Calculated properties

With DFT (PBEsol), we obtain for PtNiGeSi (Pmn21) an electronic DOS g(EF) of 0.287 states/eV per atom.

Calculations on Zn3SeTe2 (No. 119) (+2.4% uniaxial strain along [001], other dimensions held) with SevenNet-l3i5 (machine-learned potential) yield an elastic strain energy of 2.993 meV per atom and a σ (uniaxial, tension positive) of 1.437 GPa.

Calculations on Fe3AlO6 (No. 146) (-1.6% uniaxial strain along [0001]) with DFT (PBE) (remark: doubtful) yield a directional harmonic mean hole mass ⟨1/mh*⟩⁻¹ of 1.418 mₑ.

With PBE0, we obtain for Ba2YbSbO6 (No. 225) (remark: 4f levels left out) a calculated direct band gap of 5.669 eV.